First-principles data

## Si0.5Ge0.5(100)-(2×1), with one H on each dimer atom, reaction Si-H* + TiCl4 → Si-TiCl3* + HCl (ligand exchange on a hydrogen-ended surface), 1.22 nm² cell
transition-state theory on rev-vdW-DF2//r²SCAN+rVV10 results
remark: not checked against measurements; one random arrangement of the alloy
log10 of the rate of crossing the barrier in s⁻¹ (from the gas at 1 Torr, per free site, 100 °C): -13.5
log10 of the rate of crossing the barrier in s⁻¹ (from the gas at 1 Torr, per free site, 200 °C): -10.3
log10 of the rate of crossing the barrier in s⁻¹ (from the gas at 1 Torr, per free site, 300 °C): -8.1
log10 of the rate of crossing the barrier in s⁻¹ (from the gas at 1 Torr, per free site, 400 °C): -6.5
log10 of the rate constant of crossing the barrier in s⁻¹ (from the adsorbed state, 100 °C): -6.3
log10 of the rate constant of crossing the barrier in s⁻¹ (from the adsorbed state, 200 °C): -2.2

## hydrogen-passivated Si(100)-2×1 surface with one hydrogen atom on each dimer atom, etch step (*Si)2(*SiH)Si(CH3) + HCl(g) → (*Si)2SiCl(CH3) + *SiH2 (HCl breaking the Si-Si dimer bond), 1.18 nm² slab model
transition-state theory on RPBE//r²SCAN+rVV10 results
remark: r2SCAN+rVV10 missed its lab check on barriers
log10 of the rate of crossing the barrier in s⁻¹ (from the gas at 1 Torr, per free site, 25 °C): -23.2
log10 of the rate of crossing the barrier in s⁻¹ (from the gas at 1 Torr, per free site, 250 °C): -12.0
log10 of the rate of crossing the barrier in s⁻¹ (from the gas at 1 Torr, per free site, 600 °C): -5.9

## α-quartz SiO2(0001) with 9.7 F per nm², etch step (*O)2SiF2 + HCl(g) → (*O)SiClF2 + *OH (HCl breaking the Si-O back bond), 1.44 nm² cell
transition-state theory on HSE06-D3(BJ)//r²SCAN+rVV10 with a ωB97M-V cluster correction results
remark: r2SCAN+rVV10 missed its lab check on barriers
log10 of the rate of crossing the barrier in s⁻¹ (from the gas at 1 Torr, per free site, 25 °C): -21.8
log10 of the rate of crossing the barrier in s⁻¹ (from the gas at 1 Torr, per free site, 250 °C): -11.5
log10 of the rate of crossing the barrier in s⁻¹ (from the gas at 1 Torr, per free site, 600 °C): -5.9
log10 of the rate constant of crossing the barrier in s⁻¹ (from the adsorbed state, 25 °C): -15.9
log10 of the rate constant of crossing the barrier in s⁻¹ (from the adsorbed state, 250 °C): -4.5